formula & symmetry & system & functional & remark & ionization energy [eV] \\
\hline
Mo3S2Se3Te & Cm & sheet, 1 layer & r2SCAN+D3(BJ)-ATM+SOC & doubtful & 5.12 \\